3C-silicon carbide, Alᵢ diffusion, q = +3 by r2SCAN (remark: this method missed its lab check) -> 3D migration barrier 3.07 eV
orthorhombic lanthanum gallate in Pnma, Oᵢ defect, in the growth limit that most favours this defect by r2SCAN with HSE06 band edges (remark: further charges may be stable) -> energy of defect formation with the Fermi level at the gap centre 3.09 eV
VOCl in Pmmn, (001) surface, ending in Cl over V, from the bulk band edges by HSE06 -> ionization potential 7.5 eV
Ca4Ni3C5 in C2/m, dilute Mn solute by r2SCAN (remark: it replaces Ni; with a chemical potential of -0.28 eV for the replaced atom) -> solution energy E_sol (elemental solute reference) 0.13 eV
Sr₂RhSbO₆ in P2₁/c, V_Rh defect by r2SCAN with HSE06 band edges (remark: further charges may be stable) -> ZPL energy for electron capture by the -2 charge state 1.29 eV, reorganization energy for electron capture by the q = -2 defect 0.49 eV, average vibrational quantum for electron capture by a centre of charge -2 72 meV, Huang–Rhys factor S (lower bound, electron capture, q = -2) 6.8, classical barrier height E_b for radiationless electron capture at defect charge -2 0.32 eV, peak photon energy emitted if electron capture by the -2 charge state is radiative 0.80 eV
Al4TiO8 in C2/m, Al on Ti's site by r2SCAN with HSE06 band edges (remark: further charges may be stable) -> ZPL energy for electron capture by the 0 charge state 2.41 eV, reorganization energy for electron capture by the q = 0 defect 1.33 eV, average vibrational quantum for electron capture by a centre of charge 0 74 meV, Huang–Rhys factor S (lower bound, electron capture, q = 0) 17.9, classical barrier height E_b for radiationless electron capture at defect charge 0 0.22 eV, peak photon energy emitted if electron capture by the 0 charge state is radiative 1.08 eV
(001) Ba₂SnS₃F₂ surface in Pnma, terminated by 2 S over half a plane of Ba and S by r2SCAN -> surface energy 0.4 J/m^2
Ir₂GaBiS₆ in #11, iridium antisite on the bismuth site, in the growth that favours it most by r2SCAN with HSE06 band edges (remark: further charges may be stable) -> energy of defect formation with the Fermi level at the gap centre 1.61 eV